First-principles data

Q: What does ωB97M-V/SMD//B3LYP-D4 give for the aqueous cleavage of the Si-O bond of Si(OH)2F-OSiH3 (a cluster model of SiO2) by water (helped by acetic acid) (3 further explicit waters, etchant at 1 mol/L, associative path) (remark: this method missed its lab check)?
A: The ΔE‡_elec(gas) contribution to ΔG‡ (25 °C) is -19.7 kJ/mol, the continuum solvation correction ΔΔG_solv to the free-energy barrier at 25 °C is 3.9 kJ/mol, the zero-point vibrational energy (ZPVE) contribution to the Gibbs energy of activation at 25 °C is 10.6 kJ/mol, the thermal contribution to the activation enthalpy (excluding zero-point energy) at 25 °C is -3.3 kJ/mol and the −TΔS contribution to ΔG‡ at 25 °C is 61.3 kJ/mol.

Task: estimate the optB86b-vdW on r²SCAN geometries result for Va_Rh migration in rhodium metal (space group Fm-3m) (self-diffusion).
Answer: intrinsic diffusion activation energy (equilibrium vacancies) 3.95 eV